## NiGeWO₆ [Pnc2, no. 30]
r2SCAN+U results
enthalpy of formation: -1.9 eV atom⁻¹

## Ti₂GeO₆ [Ibam, no. 72]
r²SCAN results
enthalpy of formation: -2.7 eV atom⁻¹

## ZrMnAu2 [P4/nmm]
r²SCAN results
enthalpy of formation: -0.5 eV atom⁻¹

## MgNi2GeO5 [Imma]
r2SCAN+U results
enthalpy of formation: -1.9 eV atom⁻¹

## Sn₄Ge [Imma, no. 74]
r²SCAN results
enthalpy of formation: 0.0 eV atom⁻¹

## Mg₅SiP₂ [Cc, no. 9]
r2SCAN+rVV10 results
enthalpy of formation: -0.5 eV atom⁻¹

## Ge₃MoO₆ [R3̄, no. 148]
r2SCAN+U results
enthalpy of formation: -1.7 eV atom⁻¹

## Mn3Al [I4/mmm]
r²SCAN results
enthalpy of formation: -0.2 eV atom⁻¹

## CoRhBi₂ [P3̄m1, no. 164]
OFR2 results
enthalpy of formation: 0.0 eV atom⁻¹

## ZnFe₂GeN₄ [Pc, no. 7]
r²SCAN results
enthalpy of formation: -0.2 eV atom⁻¹

## Ga₃TiO₆ [P1̄, no. 2]
r2SCAN+U+rVV10 results
enthalpy of formation: -2.4 eV atom⁻¹

## ZnAl2SiN4 [I-42m]
r²SCAN results
enthalpy of formation: -1.3 eV atom⁻¹

## Ni₂MoS₅ [P3m1, no. 156]
r2SCAN+rVV10 results
enthalpy of formation: -0.6 eV atom⁻¹

## TaNbSi₂N₆ [P2₁/c, no. 14]
r²SCAN results
enthalpy of formation: -1.2 eV atom⁻¹

## Ba2MgSe4 [C222]
r2SCAN+rVV10 results
enthalpy of formation: -1.6 eV atom⁻¹

## μ-Ta₆Co₇
r²SCAN results
enthalpy of formation: -0.1 eV atom⁻¹